DD-RSH-CAM run on cristobalite-like germanium(IV) selenide (I-42d, tetragonal), Pt_Ge center finished: dNN(Pt–Se) at q = +1 = 2.35 Å, off-centre displacement of the Pt atom at charge +1 = 0.23 Å, dNN(Pt–Se) at q = 0 = 2.37 Å, off-centre displacement of the Pt atom at charge 0 = 0.40 Å, dNN(Pt–Se) at q = -1 = 2.42 Å, off-centre displacement of the Pt atom at charge -1 = 0.28 Å
r2SCAN run on zinc(II) selenide, Pt_i center finished: dNN(Pt–Se) at q = +1 = 2.38 Å